Simulation summary

Q: What does HSE06 give for a carbon dopant on a silicon site in beta-Si₃N₄ (zero net charge) (remark: its small supercell probably lowers the symmetry)?
A: The radial distance R of the 2 nearest N atoms from C is 1.53 Å, the harmonic carbon–nitrogen stretch constant for the 2 closest nitrogen atoms is 5.0 eV/Å², the carbon–nitrogen separation for the 3rd to 4th closest neighbouring nitrogen atoms is 1.53 Å and the C–N bond-stretching force constant k (3rd–4th closest N atoms) is 4.2 eV/Å².